First-principles data

cation-codoped polar orthorhombic HfO$_2$ containing La (3.12% of cation sites) and V (3.12% of cation sites), stress-free, one quasi-random Hf30LaVO64 cell, uniform polarization reversal with oxygen crossing the cation planes, through Pbcm; r2SCAN+rVV10; mean anion displacement relative to the cations 0.733 Å; effective charge per anion over the polarization reversal path -2.05 e
bare Pt(111), reaction O2 → O* + O* (dissociative adsorption), 1.07 nm² cell; RPBE//r2SCAN+rVV10 (remark: not checked against measurements; its electronic state is in doubt); reactant adsorption energy (negative if bound) 0.11 eV; E(product) − E(separated reactants) 0.02 eV; reaction energy at the most stable site found, from separated reactants to product -1.21 eV
amorphous HfO2 on amorphous In2O3, O atom (bonded to 1 N at 1.31 Å and 2 In at 2.26 to 2.34 Å; bonded to the added N; 1.7 Å into the amorphous In2O3 from the interface) at an O vacancy with 2 N in place of 2 O beside it (charge +5; spin moment 1 μB; 0.7 Å into the amorphous In2O3 from the interface) in a stack; PBEsol ΔSCF on HSE06 geometries (remark: atoms' shifts narrowly missed their lab check; one small model of the interface; the mean of any spin-split line; includes a wider rearrangement of the stack; an unsure alignment; atoms move off their sites; the defect has rebonded away from its first site); O 1s core-electron binding energy shift (ΔCEBE), zeroed at the interior average of the amorphous In$_2$O$_3$ film without the defect 2.22 eV
monoclinic HfO2 [P21/c], La on Hf's site next to Zr on Hf's site, charge +2, spin 3/2, about C1 symmetry, nucleus: O with 1 O at 2.10 Å and 4 Hf at 2.20 to 2.45 Å, 8.04 Å from the atom with the most spin; DD-PBE0 on HSE06 geometries; isotropic part of the ¹⁷O hyperfine tensor -24.0 MHz; anisotropic ¹⁷O hyperfine coupling constant b (A∥ = a + 2b) -24.1 MHz; ¹⁷O quadrupole coupling constant -7.09 MHz; net spin within the atom's Voronoi cell 0.445 electrons
(0001) surface of InN, hydrogen-terminated away from the reaction site, reaction NH3(g) + C2H5* → NH2* + C2H6(g) (exchange with a surface group; the molecule's H atom bonds to the surface group's C atom, and the rest of the molecule stays on the surface) at a surface In atom, H on three top atoms in four, a neighbouring In bears H, 1.30 nm² cell; transition-state theory on RPBE//r2SCAN+rVV10 (remark: not checked against measurements); log10 of the number of barrier crossings per second per free site from the gas at 1 Torr, 400 °C -0.9; log10 of the number of barrier crossings per second per free site from the gas at 1 Torr, 550 °C -0.3; log10 of the number of barrier crossings per second per free site from the gas at 1 Torr, 700 °C 0.1; log10[k(400 °C)/s⁻¹], starting from the adsorbed state 2.9; log10[k(550 °C)/s⁻¹], starting from the adsorbed state 4.5; log10[k(700 °C)/s⁻¹], starting from the adsorbed state 5.7
3C-SiC [F$\bar{4}$3m, no. 216], silver on the silicon site, 3C polytype, charge -1, spin 1, about C3v symmetry, nucleus: Si with 4 C at 1.81 to 1.90 Å, 3.8 Å from the atom with the most spin, mean of 3 alike; r2SCAN on HSE06 geometries; net spin within the atom's Voronoi cell 0.007 electrons
hydrolysis of the Si-Si bond in Si(SiH$_3$)(OH)$_2$-SiH$_3$ (a cluster model of silicon) in aqueous solution, no further explicit waters, etchant at 1 mol/L, direct path with no adduct; LC-ωPBE-D3(BJ)/SMD//B3LYP-D4 (remark: this method missed its lab check); G(reactant complex) − G(separated reactants) at 25 °C 6.7 kJ mol⁻¹; G$_{rel}$(TS) referenced to separated reactants, Si-O bond making, Si-Si bond breaking plus H transfer, 25 °C 151.9 kJ mol⁻¹; G(product complex) − G(separated reactants) at 25 °C -88.2 kJ mol⁻¹
Ru_2 on clean GaN(10$\bar{1}$0), lowest form found, unreacted with the surface; PBEsol (remark: the same calculation in r2SCAN+rVV10 missed its lab check; the intact adatom is only metastable); per-atom dissociation energy of the supported cluster into isolated adatoms 1.20 eV; detachment energy of one atom to an isolated adatom 2.41 eV
[Cu(C$_7$H$_5$O$_3$)(OH)]⁻(aq), linear, singlet, ligand bound by 1 carboxyl O, protonated at phenolic O; ligand, in any protonation state: salicylate; B3LYP-D4/C-PCM with no outer waters; Cu–O_carboxyl bond distance 1.882 Å; copper–hydroxide bond length 1.844 Å
TiO$_2$(110) (rutile, clean surface), surface Ti atom (bonded to 5 O, and to O of the adsorbate; 1.3 Å below the adsorbate-free surface's top heavy atom; one of 2 alike) beside reacted acetic acid (split into C2H3O2 (on Ti) and H (on O)), coverage 0.87 per nm²; PBEsol ΔSCF on r2SCAN+rVV10 geometries (remark: its calibration, in a metal, may not carry over; other products may be lower; less sure, as electrons probably drifted into a level that the hole pulls down; less sure for a transition metal in a compound); Ti 2p3/2 binding energy (referenced to the vacuum level of the adsorbate-free surface, calibrated to one measured line) 463.48 eV
Co(CF$_3$)(CO)$_3$⁺ → Co(CF$_3$)(CO)$_2$⁺ + CO (gas phase); ωB97M-V//ωB97X-D3(BJ) (remark: not checked against measurements; far from the other functionals); 0 K dissociation energy 1.13 eV
gaseous RhMe(CO)4, name: tetracarbonyl(methyl)rhodium; binary-encounter-Bethe (BEB) theory on G0W0 levels//ωB97X-D3(BJ) (remark: not checked against measurements); total electron impact ionisation cross-section at 10 eV 0.300 Å²; total electron impact ionisation cross-section at 12 eV 1.21 Å²; total electron impact ionisation cross-section at 15 eV 2.73 Å²; total electron impact ionisation cross-section at 20 eV 6.57 Å²; total electron impact ionisation cross-section at 30 eV 13.2 Å²; total electron impact ionisation cross-section at 50 eV 19.1 Å²
fluorinated (10$\bar{1}$0)-oriented wurtzite ZnO, fluorine areal density 11.9×10¹⁴ cm⁻², ligand transfer F* + CF3COOH → CF3COO* + HF, which hands CF3COO to a top Zn atom (originally bonded to 4 F and 1 O), 1.34 nm² cell; RPBE//r2SCAN+rVV10 (remark: not checked against measurements; the product has a lower form; the surface is metastable, as it has a lower form); ΔE$_r$ from isolated reactants to desorbed products 0.24 eV; E$_{des}$(product) 0.10 eV
gas-phase ligand exchange Ru(acac)3 + BH3 → RuH(acac)2 + BH2OC(CH3)(CHC(CH3)(O)), acac: acetylacetonate; PW6B95-D3(BJ)//ωB97X-D3(BJ) (remark: not checked against measurements); doublet-path TS enthalpy at 298 K, elementary step 2 of 2, from separated reactants -33.3 kJ mol⁻¹
Co/Si-terminated CoSi(100) with one Si atom 3.0 Å below the surface replaced by Ir; rev-vdW-DF2; Ir height above the topmost atoms of the clean surface -2.96 Å; off-center displacement of Ir 0.03 Å; closest iridium–cobalt contact distance 2.48 Å; closest iridium–silicon contact distance 2.55 Å; net Bader charge of Ir -0.76 e; maximum host-atom displacement 0.31 Å
porous carbon-doped oxide (SiCOH) with a methyl-to-silicon ratio of 2:3 (Si$_{27}$C$_{18}$O$_{45}$H$_{54}$ supercell), reaction Si-O + H2S → Si-SH + H-O of one molecule with one Si-O bond, mean over 3 typical bonds; PBE0-D3(BJ) on r2SCAN+rVV10 geometries (remark: barely checked against measurements; the glass is a bond-switching model; probably about 0.2 eV too low, to judge by coupled cluster on molecules); barrier height ΔE‡ relative to the infinitely separated molecule and glass 1.83 eV; E$_{TS}$ − E(lowest state of the molecule beside the bond) 2.21 eV
a single Co adatom at a close-packed step of fcc Co(100); RPBE; distance to the closest Co atom at the foot of the step 2.35 Å; adatom Bader charge at the step's foot 0.02 e; Hirshfeld local magnetic moment magnitude at the bottom of the step 2.05 μB
Ti(0001) (clean surface), surface Ti atom (bonded to 9 Ti, and to 2 Cl of the adsorbate; 0.2 Å above the adsorbate-free surface's top heavy atom) beside reacted HfCl4 (split into Cl2Hf (on Ti) and 2 × Cl (on Ti)), coverage 0.84 per nm²; r2SCAN+rVV10 (remark: other products may be lower); minimum Ti–Ti bond length 2.85 Å; max. Ti-Ti bond distance 3.11 Å; interatomic distance of the Ti-Cl bond (substrate to adsorbate) 2.55 Å
O-vacancy defect near the interface of an amorphous HfO$_2$ film on amorphous SiO$_2$ (model #2), 1.0 Å into the amorphous HfO2 from interface 1, total charge +2, reaction: H in the O vacancy + H on a nearby anion → the vacancy + H2; HISS (remark: one path at one site in one model; the reactants have a lower arrangement; not checked against measurements); E$_{TS}$ − E$_{IS}$ 0.91 eV; ΔE = E$_{final}$ − E$_{initial}$ 0.69 eV
the aqueous cleavage of the Si-C bond of SiF3-CF3 (a cluster model of a low-k film, as made or after a plasma) by F⁻, 3 further explicit waters, etchant at 1 mol/L, associative path; ωB97M-V/C-PCM//B3LYP-D4 (remark: this method missed its lab check; no saddle was found, so a constrained structure stands in for it); Gibbs free energy of the first transition state (Si-F bond formation) relative to the separated reactants at 25 °C 37.6 kJ mol⁻¹
zinc-blende GaAs [F$\bar{4}$3m, no. 216], complex formed by sulfur on the arsenic site and a missing arsenic atom, net spin 1 μB at charge +1 and 0 μB at charge 0; HISS (remark: one charge is never the lowest (negative U); one vibration describes it poorly; from an extrapolated curve; such barriers missed their lab check, and real ones can be far lower); classical thermal barrier for hole capture from the 1D configuration-coordinate model, starting charge state 0 0.00 eV; Marcus barrier for valence-band hole capture by the 0 charge state 0.00 eV
B3 AlAs, bromine hopping between interstitial positions, path: the lowest for long-range travel, charge +1; PBEsol (remark: not checked against measurements); lowest principal component of the activation elastic dipole tensor, transition state minus the orientation average of the ground state (positive if the crystal expands) -0.3 eV; intermediate principal component of the activation elastic dipole, saddle point minus orientation-averaged ground state (positive if it expands the crystal) 0.4 eV; ΔP$_{max}$, largest principal elastic dipole of the transition state after subtracting the orientation-averaged ground-state dipole (positive for dilatation of the crystal) 6.4 eV
hcp Ru (10$\bar{1}$1)[1$\bar{2}$10] symmetric tilt grain boundary containing Pd, one solute atom per 0.66 nm²; r2SCAN (remark: not checked against measurements); surface binding energy of the solute relative to a substitutional site in bulk Ru, negative for binding, for the site inherited from the cleaved boundary -0.97 eV
low-cristobalite SiO$_2$(101) (NH$_2$ coverage: 4.9 nm⁻²), band of the Hf-N stretch of N bonded to two C and Hf (mixed with the rock of CH3 bonded to C; rock of CH3 bonded to N; the higher in wavenumber of 2 such; 2 modes per cell) at the reacting site after the step N-H* + Hf(NEtMe)4 → N-Hf(NEtMe)3* + HNEtMe, 1.6 nm² cell; PBEsol (remark: not checked against measurements; one of several forms of this termination; the product may have lower forms); infrared band strength per cell for out-of-plane polarisation 6.3 km/mol